First-principles data

Ag2Pt5Fe (space group I4/mmm) was studied in r2SCAN, where its plasma frequency equals 4.39 eV, its rms Fermi velocity equals 4.99 ×10⁵ m/s, its resistivity times mean free path equals 16.0 ×10⁻¹⁶ Ω m², its lowest plasma frequency equals 3.81 eV, its highest plasma frequency equals 4.65 eV and its resistivity times mean free path along best axis equals 14.6 ×10⁻¹⁶ Ω m².
Ga4Mg4Ba3 (space group Immm) was studied in r2SCAN, where its reflectance (450 nm) equals 63 %, its reflectance (550 nm) equals 56 %, its reflectance (633 nm) equals 57 % and its reflectance (650 nm) equals 56 %.